Computed values

With DFT-PBE, we obtain for ZrTiGe (space group I4/mmm) a magnetic moment of 0.08 μ_B/atom.
With r2SCAN+rVV10, we obtain for orthorhombic HgSe₄SiSr (space group Ama2, no. 40) a mean atomic volume of 27.2 Å3/atom.
With DFT-r2SCAN, we obtain for Mn<sub>4</sub>AuZn (space group P4/mmm) a mean atomic volume of 15.0 Å3/atom.
Calculations on Ba<sub>2</sub>MgP<sub>2</sub> (space group Cmc2<sub>1</sub>) with LAK yield a calculated density of 3.84 g/cm^3 and a formation energy ΔE<sub>cp</sub> relative to the most competing phases of 16 meV atom⁻¹.
Calculations on LiAl(CO<sub>3</sub>)<sub>2</sub> (space group C2/c) with DFT-HSE06 yield a formation enthalpy of -2.00 eV/atom.
Calculations on triuranium silicide (space group Cmcm) with DFT-PBE yield a maximum local magnetic moment of 0.94 μ_B, a net magnetization of 0.00 T, an abs(P(E<sub>F</sub>)) of 0.0 % and a magnetic energy difference ΔE = E<sub>other</sub> − E<sub>FM</sub> (lowest-energy other order) of -6 meV per magnetic atom.
With r2SCAN+rVV10, we obtain for Hf<sub>2</sub>Ta<sub>7</sub>C<sub>8</sub>O<sub>2</sub> (space group R-3m) a mean atomic volume of 11.6 Å3/atom.
With DFT-r2SCAN, we obtain for CoNiSi (space group Pnma) a magnetic moment of 0.21 μ_B/atom.
Calculations on Li<sub>2</sub>PbGeS<sub>4</sub> (space group I-42m) with DFT-PBE yield a formation enthalpy of -0.83 eV/atom.
With DFT-r2SCAN, we obtain for Ni<sub>3</sub>CuAlSi<sub>3</sub> (space group Pmm2) a mean atomic volume of 11.8 Å3/atom.
With r2SCAN+U, we obtain for Cs<sub>3</sub>Cr<sub>2</sub>F<sub>12</sub> (space group Cm) a calculated electronic band gap of 0.00 eV.
Calculations on (H<sub>3</sub>O)<sub>2</sub>NaAl<sub>3</sub>F<sub>12</sub> (space group P6<sub>3</sub>/mmc) with r2SCAN+rVV10 yield a formation enthalpy of -2.77 eV/atom.